Computed values

Ta3Nb5Pt2 [Amm2], +1.2% shear strain between [010] and [100] by PBEsol -> frequency of the lowest Γ-point optical mode (negative values denote imaginary frequencies) 47.38 cm⁻¹
hexagonal GaP, external pressure of 1.5 GPa by PBEsol+D4 -> frequency of the lowest Γ-point optical mode (negative values denote imaginary frequencies) 70.23 cm⁻¹, average ε$_∞$ 10.21, long-wavelength index of refraction (isotropic average) 3.195 [experiment: GaP (F-43m) at ambient pressure: electronic permittivity 9.1 (optical dielectric constant), refractive index 3.31 (typical value)]
VRh$_2$Cu [Ama2] by PET-OMat-S (machine-learned potential) -> frequency of the lowest Γ-point optical mode (negative values denote imaginary frequencies) 76.03 cm⁻¹
Rb$_2$KAu$_3$Bi$_2$ [R$\bar{3}$m], external pressure of 1 GPa by PBEsol -> frequency of the lowest Γ-point optical mode (negative values denote imaginary frequencies) 27.30 cm⁻¹
chalcopyrite CuInS2 [I-42d], +1.5% biaxial strain in the (001) plane by r2SCAN -> frequency of the lowest Γ-point optical mode (negative values denote imaginary frequencies) 71.75 cm⁻¹, lattice thermal conductivity (κ$_{xx}$ + κ$_{yy}$ + κ$_{zz}$)/3 at 300 K 8.212 W/mK, lattice thermal conductivity κ$_⊥$ (normal to c) at 300 K 8.195 W/mK, phonon thermal conductivity along the c-axis at 300 K 8.248 W/mK, direction-averaged lattice contribution to the thermal conductivity at 300 K with every element isotopically pure 8.243 W/mK [experiment: unstrained CuInS2 (chalcopyrite, I-42d): thermal conductivity 0.037 W/(cm K)]
CuAl$_4$Si [R$\bar{3}$m] by PET-OMAD-S (machine-learned potential) -> frequency of the lowest Γ-point optical mode (negative values denote imaginary frequencies) 94.75 cm⁻¹
ordered BeSe$_{0.75}$S$_{0.25}$ [Amm2] by PBEsol -> frequency of the lowest Γ-point optical mode (negative values denote imaginary frequencies) 42.61 cm⁻¹, average ε$_∞$ 5.712, long-wavelength index of refraction (isotropic average) 2.390
ordered CdBeS$_{1.5}$Se$_{0.5}$ [Amm2], external pressure of 7.5 GPa by PBEsol -> frequency of the lowest Γ-point optical mode (negative values denote imaginary frequencies) 38.11 cm⁻¹, average ε$_∞$ 6.398, long-wavelength index of refraction (isotropic average) 2.529
Ru$_3$Pt$_2$Ni [P4/mmm], (100)-plane biaxial strain: +1.5% by LDA -> frequency of the lowest Γ-point optical mode (negative values denote imaginary frequencies) 82.69 cm⁻¹
ordered Mn$_2$Ga$_{0.5}$Al$_{0.5}$ [Cmmm], under biaxial strain of -3.6% in the (001) plane, other dimensions fixed by PET-OMat-S (machine-learned potential) -> frequency of the lowest Γ-point optical mode (negative values denote imaginary frequencies) 227.3 cm⁻¹
ScWN$_3$ [Ama2] by PBEsol -> frequency of the lowest Γ-point optical mode (negative values denote imaginary frequencies) 86.80 cm⁻¹, average ε$_∞$ 8.825, long-wavelength index of refraction (isotropic average) 2.971
NaH$_2$N [P$\bar{4}$2$_1$m], (001)-plane biaxial strain: -0.5% by HSE06+D3 -> frequency of the lowest Γ-point optical mode (negative values denote imaginary frequencies) 138.2 cm⁻¹